1. pristine AlN(10-10), N atom (in H7NSi3; bonded to 3 Si) of reacted trisilylamine (split into H7NSi3 (on N) and 2 × H (on Al)), coverage 1.08 per nm²: PBEsol ΔSCF on r2SCAN+rVV10 geometries (remark: not checked against measurements; other products may be lower) core-level N 1s binding-energy shift (relative to N bonded to 3 Si in gaseous SiH3(NSi2H6)) -0.88 eV
2. the reactant complex of the gas-phase reaction MoH2Cp2 + Si(OH)(CH3)(OSiH3)2 → MoH(OSi(CH3)(OSiH3)2)Cp2 + H2, singlet; second reactant: a molecular model of a silanol beside a methyl; surface modeled: a low-k organosilicate: ωB97X-D3(BJ) entropy at 298 K and 1 bar relative to the separated reactants -195.2 J/(mol K), total Hirshfeld charge on the first reactant's atoms 0.12 e
3. MoBr4/Mo3Si(110) (Si-terminated, Si precoverage 8.9 nm⁻²), 1.35 nm² cell: rev-vdW-DF2 (remark: this method missed its lab check on clean surfaces; an adsorbed state may be short-lived) adsorption energy (negative if bound) -2.62 eV
4. argutite (germanium dioxide), complex formed by silicon on the germanium site and arsenic on the germanium site, charge +1, atom: As with 6 O at 1.83 to 1.86 Å, part of the defect: r2SCAN ΔSCF (remark: such values missed their lab check) core-level As 3d binding-energy shift (relative to As on Ge's site at charge +1) -0.03 eV, initial-state part of the As 3d shift (relative to As on Ge's site at charge +1) -0.03 eV, final-state (screening) part of the As 3d shift (relative to As on Ge's site at charge +1) 0.00 eV